formula & space group & case & theory & remark & result \\
\hline
Si & - & sodium interstitial adjacent to a carbon substitutional (Naᵢ–C_Si), total magnetic moment 0 μB for q = +1 and 1 μB for q = 0 & HSE06 & one charge is never the lowest (negative U); the pair isn't bound at some charges & mass-weighted structural difference ΔQ = (Σ mi ΔR_i²)^½ between charge states +1 and 0 10.07 amu^½ Å; ΔR_max between charge states +1 and 0 1.43 Å \\
rhombohedral LiNbO₃ & R3c & cadmium-on-niobium substitution (Cd_Nb) & r2SCAN & - & Q_Bader(Cd), q = +3 1.39 e; Q_Bader(Cd), q = +2 1.40 e; Q_Bader(Cd), q = +1 1.37 e; Q_Bader(Cd), q = -3 1.37 e \\
cobalt silicide (CoSi₂) & Fm-3m & random distribution of interstitial carbon, 2.9 per 100 lattice sites, begun near sites of Co, with those atoms pushed between the sites instead & r2SCAN on PBEsol geometries & - & density of states at the Fermi level 0.23 states/(eV atom) \\
cation-codoped polar orthorhombic ZrO₂ containing Y (6.25% of cation sites) and Nb (6.25% of cation sites) & - & (001)-oriented film at +2% epitaxial strain, biaxial, one Zr₂₈Y₂Nb₂O₆₄ special quasirandom structure, uniform switching through the Pbcm phase, oxygen ions passing through the cation planes & LDA & not checked against measurements & switching barrier Eb 124.4 meV per formula unit; end-point energy difference of the switching path (final minus initial) at fixed dopant arrangement 0.2 meV per formula unit; spontaneous polarization Ps (half the switched charge along c) 68.0 μC cm⁻² \\
the reaction C2* → 2 C* on Ir(100) & - & - & RPBE//rev-vdW-DF2 & not checked against measurements & ΔrE for separately adsorbed species -1.23 eV \\
pristine (111) facet of Ni & - & ordered monolayer of the carboxylic acid C13H10O2 (R-COOH → RCOO* + ½ H2, R = biphenyl-4-yl), areal density 3.85 nm⁻², 2-molecule supercell & rev-vdW-DF2 & this kind of calculation missed its lab check; such changes were mostly too negative & work function change upon coating -1.52 eV \\
TiSi & Pnma & neutral Si vacancy, rich limits set by the pure elements or spontaneous vacancies, ignoring other compounds & RPBE on r2SCAN geometries & not checked against measurements & formation energy under Ti-rich conditions 1.07 eV; formation energy under Si-rich conditions 2.55 eV \\
rutile GeO2 & P42/mnm & interstitial Ti, with the pure elements as reservoirs & rev-vdW-DF2 with HSE06 band edges & a lower state may be missing; an unsure finite-size correction; not checked against measurements & defect formation energy at mid-gap -1.52 eV; ground-state defect charge for EF − EV = Eg/2 4 e \\
amorphous InGaZnO₄ & - & In atom (bonded to 6 O; 3.29 Å from the defect) at an O vacancy with one H 2.4 Å away (charge -1; as H on metal; the missing O was bonded to 3 In and 1 Ga; the metals nearest to the vacant site are Ga at 1.4 Å, In at 1.9 Å, In at 2.1 Å, In at 2.5 Å and Ga at 3.4 Å) & r2SCAN & such values missed their lab check, which had only other elements; a learned potential made the glass; it may ionize in a larger cell; metals trap two of the electrons, and in HSE06 such forms are almost never as stable as charge +1 & ¹¹⁵In quadrupole coupling C_Q (eQV_zz/h) 235 MHz; asymmetry parameter η of the electric field gradient tensor 0.87 \\
bare Rh(111) & - & band of the bend of CH bonded to two C and Rh (mixed with the C-C stretch of CH bonded to two C and Rh; the highest in wavenumber of 6 such; 2 modes per cell) at the reacting site after the step RuCp2 → Ru(C5H5)* + C5H5*, 1.0 nm² cell & PBEsol & such values missed their lab check in r2SCAN+rVV10; the product may have lower forms & intensity-weighted band centre (harmonic) 1329 cm^-1 \\
single N-for-O substitution in an amorphous oxide with cation composition In:Ga:Zn = 2:3:1 & - & O site with Ga–O = 1.98 Å and In–O = 2.14, 2.20, 2.28 Å before defect formation & HSE06 (relaxed in HSE06) & a learned potential made the glass; not checked against measurements, and a related check on crystals missed; the RPA puts such levels lower in energy; one site in one model & transition level (1-/1+) below Ec 0.56 eV \\
first intermediate in the aqueous cleavage of the Si-Ge bond of Si(OH)2-Ge on an edge of a ten-atom cage cut from silicon and capped with H, as on a (100) face, with Si elsewhere (a cluster model of SiGe) by OH⁻ & - & 3 further explicit waters, etchant at 1 mol/L, associative path; at this point: adduct & B3LYP-D4/C-PCM & - & r(Si–Ge_leaving) 2.603 Å \\